{"compound": "monoclinic LaAc2ThBi4", "space_group": "P2/m", "method": "r2SCAN+rVV10", "plasma frequency [eV]": 2.98, "rms Fermi velocity [×10⁵ m/s]": 6.37, "resistivity times mean free path [×10⁻¹⁶ Ω m²]": 35.4, "lowest plasma frequency [eV]": 2.93, "highest plasma frequency [eV]": 3.01, "resistivity times mean free path along best axis [×10⁻¹⁶ Ω m²]": 34.5}
{"compound": "orthorhombic La2RhGe3", "space_group": "Pmm2", "method": "r2SCAN", "volume [Å³/atom]": 23.0}
{"compound": "hexagonal Hf3Zr3NiSb2", "space_group": "P-62m", "method": "r2SCAN", "nearest neighbours (Hf–Ni) [Å]": 2.59, "nearest neighbours (Zr–Sb) [Å]": 2.98}
{"compound": "monoclinic TiTa2C2", "space_group": "C2/c", "method": "r2SCAN", "plasma frequency [eV]": 3.65, "rms Fermi velocity [×10⁵ m/s]": 3.44, "resistivity times mean free path [×10⁻¹⁶ Ω m²]": 14.1, "lowest plasma frequency [eV]": 2.89, "highest plasma frequency [eV]": 4.82, "resistivity times mean free path along best axis [×10⁻¹⁶ Ω m²]": 9.20}
{"compound": "tetragonal Zr2PdSb3", "space_group": "P-4m2", "method": "r2SCAN", "wavelength (dip in reflectance) [nm]": 470, "reflectance (dip in reflectance) [%]": 44}
{"compound": "Y2Rh4AlGe3", "space_group": "P-4m2", "method": "r2SCAN", "nearest neighbours (Rh–Ge) [Å]": 2.41, "nearest neighbours (Rh–Al) [Å]": 2.48, "nearest neighbours (Y–Rh) [Å]": 3.15}
{"compound": "monoclinic ScHf3Ge4", "space_group": "Pm", "method": "r2SCAN", "elastic constant (C44) [GPa]": 120, "elastic constant (C55) [GPa]": 66.0, "elastic constant (C66) [GPa]": 28.3, "elastic constant (C15) [GPa]": 2.8, "elastic constant (C25) [GPa]": -0.6, "elastic constant (C35) [GPa]": 2.4}
{"compound": "orthorhombic Pd2PtCu2", "space_group": "Cmmm", "method": "r2SCAN", "density [g/cm³]": 12.7}